Calculated properties

We ran SevenNet-l3i5 (machine-learned potential) on Ta8GaP3 (P422) and found that its enthalpy of formation is -0.6 eV atom⁻¹.
When NiAs-type IrSn ((11-20) in-plane biaxial strain of +1.5%) is calculated with HSE06, the average DOS within approximately ±0.2 eV of the Fermi level is 0.289 states/eV per atom, the ⟨v_F⟩ is 10.23 10⁵ m/s, the strain energy is 5.236 meV atom⁻¹ and the mean biaxial stress (tension positive) is 2.957 GPa.
We ran TPSS on CoCu3Al6 (P3m1) and found that its average DOS within approximately ±0.2 eV of the Fermi level is 0.192 states/eV per atom.
We ran PBEsol on BaCaTi2O6 (Amm2) and found that its calculated energy gap is 2.1 eV.
When MgHg3Se2Te2 (Cmm2) is calculated with B1WC, the calculated minimum direct band gap is 0.667 eV.
When K2CAs2 (C2/m) is calculated with PBEsol, the V/N is 30 Å³/atom.
When LaHgPb (P6_3mc) (lattice parameters set to EuHgPb values) is calculated with HISS, the average DOS within approximately ±0.2 eV of the Fermi level is 0.743 states/eV per atom.
We ran LDA on Ba3ScO (Pm-3m) and found that its average DOS within approximately ±0.2 eV of the Fermi level is 1.655 states/eV per atom.
We ran PBEsol on BaCa5O6 (C2/m) ((001) in-plane biaxial strain of +1.5%) and found that its V/N is 15 Å³/atom.
When FrNa2LiCu2P2 (C2/m) (at 2 GPa) is calculated with B3PW91 (remark: doubtful), the calculated minimum direct band gap is 1.548 eV and the median of the optical transition energies is 4.445 eV.
We ran HSE06 on SrMoO4 (I4_1/amd) and found that its calculated energy gap is 5.6 eV.
When an ultrathin sheet of B2NAs is calculated with r2SCAN, the calculated energy gap is 1.5 eV.
When double perovskite Ca3WO6 ((100) in-plane biaxial strain of +0.5%) is calculated with PBEsol, the electron effective mass is 1.09 mₑ.
We ran rigid-ion Morse (force field) on Ca3Al2O6 (I4/mmm) and found that its bulk elastic modulus is 151 GPa.
When Zr2PtRu3Si4 (P-4m2) is calculated with PBEsol, the lowest zone-centre optic mode frequency (negative when imaginary) is -100.6 cm-1.
When C6H6AlIO2 (P-1) is calculated with r2SCAN (remark: doubtful: it includes the strain energy of another functional's geometry), the enthalpy of formation is -0.4 eV atom⁻¹.
We ran LDA on LaNiO3 (Imma) and found that its average DOS within approximately ±0.2 eV of the Fermi level is 0.369 states/eV per atom.
We ran r2SCAN+D3(BJ) on CH3N3O2Se (P-1) (external pressure of 8 GPa) and found that its calculated energy gap is 3.7 eV.
We ran BEEF-vdW on Cu4SnGeTe6 (Cm) (+1% uniaxial strain along [010]) and found that its average DOS within approximately ±0.4 eV of the Fermi level is 0.233 states/eV per atom.
We ran PET-OMat-S (machine-learned potential) on LaZnSi2 (P2_1/m) (+1.5% strain along [100], no Poisson relaxation) and found that its strain energy is 1.643 meV atom⁻¹ and its axial stress under uniaxial loading (tensile positive) is 1.672 GPa.
We ran PBEsol+DMFT on full-Heusler MnFe2Si and found that its maximum long-time d-shell magnetic moment in the paramagnetic phase is 2.705 μB and its largest unscreened (instantaneous) d-shell local moment is 3.042 μB.
When BaBe2NiB2O6F2 (P-3) is calculated with HSE06, the V/N is 10 Å³/atom.
When La6SbBi5 (C2/m) (-0.75% uniaxial strain along [100]) is calculated with PBEsol, the average DOS within approximately ±0.4 eV of the Fermi level is 0.214 states/eV per atom, the strain energy is 0.345 meV atom⁻¹ and the axial stress under uniaxial loading (tensile positive) is -0.401 GPa.
We ran r2SCAN on TiTaNbMo6 (P312) (-1.5% biaxial strain in the (0001) plane) and found that its out-of-plane strain ε_⊥ for the (0001) orientation is 1.894 %.